Simulation summary

r2SCAN+U run on NiCoGaO4 (space group P4122, No. 91) finished: mean Bader atomic volume of nickel = 8.2 Å3, mean Bader atomic volume of cobalt = 7.1 Å3, mean Bader atomic volume of gallium = 8.8 Å3, mean Bader atomic volume of oxygen = 10.9 Å3
r2SCAN+rVV10 run on Cs4TeClF (space group P21/m, No. 11) finished: mean Bader atomic volume of cesium = 39.3 Å3, mean Bader atomic volume of tellurium = 62.7 Å3, mean Bader atomic volume of chlorine = 41.0 Å3, mean Bader atomic volume of fluorine = 17.9 Å3
DFT-r2SCAN run on Mg4IrZn2 (space group R-3m, No. 166) finished: mean Bader atomic volume of magnesium = 6.8 Å3, mean Bader atomic volume of iridium = 34.2 Å3, mean Bader atomic volume of zinc = 31.6 Å3
DFT-r2SCAN run on SrRh2GaGe (space group P4/nmm) finished: mean Bader atomic volume of strontium = 17.3 Å3, mean Bader atomic volume of rhodium = 21.5 Å3, mean Bader atomic volume of gallium = 15.8 Å3, mean Bader atomic volume of germanium = 17.4 Å3
DFT-r2SCAN run on Pd2CuGe (space group Cmcm, No. 63) finished: mean Bader atomic volume of palladium = 15.8 Å3, mean Bader atomic volume of copper = 11.5 Å3, mean Bader atomic volume of germanium = 13.1 Å3
r2SCAN+rVV10 run on CsGdHgSe3 (space group Cmcm) finished: mean Bader atomic volume of cesium = 37.5 Å3, mean Bader atomic volume of gadolinium = 17.5 Å3, mean Bader atomic volume of mercury = 24.2 Å3, mean Bader atomic volume of selenium = 36.1 Å3
DFT-r2SCAN run on Hf2Rh3 (space group C2/m, No. 12) finished: mean Bader atomic volume of hafnium = 12.5 Å3, mean Bader atomic volume of rhodium = 18.9 Å3
r2SCAN+rVV10 run on C12H8N2O4Zn (space group Fdd2, No. 43) finished: mean Bader atomic volume of nitrogen = 14.3 Å3, mean Bader atomic volume of hydrogen = 5.9 Å3, mean Bader atomic volume of zinc = 10.2 Å3, mean Bader atomic volume of carbon = 9.7 Å3, mean Bader atomic volume of oxygen = 16.8 Å3
DFT-r2SCAN run on ZrNb2Pd9 (space group I4/mmm) finished: mean Bader atomic volume of zirconium = 12.6 Å3, mean Bader atomic volume of niobium = 12.9 Å3, mean Bader atomic volume of palladium = 16.5 Å3
DFT-r2SCAN run on KGa(SeO3)2 (space group Pnma, No. 62) finished: mean Bader atomic volume of potassium = 20.1 Å3, mean Bader atomic volume of gallium = 7.0 Å3, mean Bader atomic volume of selenium = 14.1 Å3, mean Bader atomic volume of oxygen = 15.3 Å3
DFT-r2SCAN run on Sr3Ca2Au (space group Immm, No. 71) finished: mean Bader atomic volume of strontium = 31.4 Å3, mean Bader atomic volume of calcium = 62.2 Å3, mean Bader atomic volume of gold = 53.5 Å3
DFT-r2SCAN run on Sc6Pt5Sn (space group P2/m, No. 10) finished: mean Bader atomic volume of scandium = 10.5 Å3, mean Bader atomic volume of platinum = 26.9 Å3, mean Bader atomic volume of tin = 24.3 Å3
DFT-r2SCAN run on La3Pd4Ge2Si2 (space group Immm, No. 71) finished: mean Bader atomic volume of lanthanum = 21.9 Å3, mean Bader atomic volume of palladium = 21.6 Å3, mean Bader atomic volume of germanium = 17.9 Å3, mean Bader atomic volume of silicon = 21.6 Å3
DFT-r2SCAN run on LaSc5Mg4 (space group P4/mmm, No. 123) finished: mean Bader atomic volume of lanthanum = 34.2 Å3, mean Bader atomic volume of scandium = 20.2 Å3, mean Bader atomic volume of magnesium = 28.3 Å3
r2SCAN+rVV10 run on RbNaAl2Br8 (space group R-3, No. 148) finished: mean Bader atomic volume of rubidium = 30.8 Å3, mean Bader atomic volume of sodium = 9.8 Å3, mean Bader atomic volume of aluminum = 5.3 Å3, mean Bader atomic volume of bromine = 40.8 Å3
DFT-r2SCAN run on Sr2PtZn4Ge3 (space group P-4m2, No. 115) finished: mean Bader atomic volume of strontium = 18.6 Å3, mean Bader atomic volume of platinum = 25.1 Å3, mean Bader atomic volume of zinc = 16.0 Å3, mean Bader atomic volume of germanium = 24.2 Å3
r2SCAN+U run on Mo3(PO4)4 (space group P21/c, No. 14) finished: mean Bader atomic volume of molybdenum = 11.3 Å3, mean Bader atomic volume of phosphorus = 2.8 Å3, mean Bader atomic volume of oxygen = 15.7 Å3
DFT-r2SCAN run on MoNi6Rh (space group Fmmm, No. 69) finished: mean Bader atomic volume of molybdenum = 12.6 Å3, mean Bader atomic volume of nickel = 10.8 Å3, mean Bader atomic volume of rhodium = 14.3 Å3
DFT-r2SCAN run on Zn2AlO2N (space group Cmc21, No. 36) finished: mean Bader atomic volume of zinc = 10.6 Å3, mean Bader atomic volume of aluminum = 3.7 Å3, mean Bader atomic volume of oxygen = 13.5 Å3, mean Bader atomic volume of nitrogen = 15.9 Å3
DFT-r2SCAN run on Ti5CuGa3 (space group P63/mcm, No. 193) finished: mean Bader atomic volume of titanium = 12.0 Å3, mean Bader atomic volume of copper = 16.1 Å3, mean Bader atomic volume of gallium = 21.4 Å3
DFT-r2SCAN run on PtRhO4 (space group P2/m, No. 10) finished: mean Bader atomic volume of platinum = 12.1 Å3, mean Bader atomic volume of rhodium = 10.9 Å3, mean Bader atomic volume of oxygen = 10.1 Å3
r2SCAN+U+rVV10 run on RbTl2CuBr5 (space group I4cm, No. 108) finished: mean Bader atomic volume of rubidium = 28.2 Å3, mean Bader atomic volume of thallium = 28.2 Å3, mean Bader atomic volume of copper = 14.3 Å3, mean Bader atomic volume of bromine = 35.2 Å3
DFT-r2SCAN run on YSi3 (space group I4/mmm, No. 139) finished: mean Bader atomic volume of yttrium = 15.0 Å3, mean Bader atomic volume of silicon = 18.5 Å3
DFT-r2SCAN run on Ti4IrBi2 (space group I4/mcm, No. 140) finished: mean Bader atomic volume of titanium = 12.4 Å3, mean Bader atomic volume of iridium = 23.5 Å3, mean Bader atomic volume of bismuth = 35.2 Å3